At the rev-vdW-DF2 level, PO* on Ru(10-15) shows a d(O_ads–Ru_surf), shortest of 2.23 Å, a d(P_ads–Ru_surf), shortest of 2.38 Å and an intra-adsorbate O–P bond length of 1.57 Å.

At the rev-vdW-DF2 level, hexafluoroacetylacetone (enol) adsorbed on bare RuO2(110) (intact molecule, surface coverage 0.85 nm^-2) (remark: at best metastable, as a reacted form is lower in r2SCAN+rVV10) shows a length of the shortest adsorbate-to-surface O-Ru bond of 2.00 Å.